Calculated properties

r²SCAN run on amorphous InGaZnO4 of low density (5.53 g/cm³), Ga atom (bonded to 4 O; to 5 O without the defect; 2.43 Å from the defect) at an O vacancy (charge +2; the missing O was bonded to 2 Ga and 2 Zn; nearest metals Zn at 2.1 Å, Ga at 2.3 Å, Ga at 2.4 Å, Zn at 2.4 Å and Ga at 2.9 Å) (remark: such values missed their lab check; a learned potential made the glass) finished: ⁷¹Ga quadrupole coupling constant (C_Q) = 11.6 MHz, asymmetry ηQ of the quadrupole coupling tensor = 0.17
r²SCAN run on amorphous phase of In-Ga-Zn-O with 2:2:1 cation stoichiometry, Ga atom (with a share of the trapped electrons; neighbours O at 1.84, 1.92 and 2.02 Å; nearest metal In at 2.64 Å; 3.41 Å from the defect) at interstitial H (charge -1; as a hydroxyl; nearest metals Ga at 2.7 Å, In at 2.7 Å, In at 2.8 Å, In at 2.9 Å and In at 3.1 Å) (remark: such values missed their lab check; a learned potential made the glass; metals trap two of the electrons, and in HSE06 such forms are almost never as stable as charge +1; the sign means little, as η is near 1) finished: ⁷¹Ga quadrupole coupling constant (C_Q) = 26.0 MHz, asymmetry ηQ of the quadrupole coupling tensor = 0.86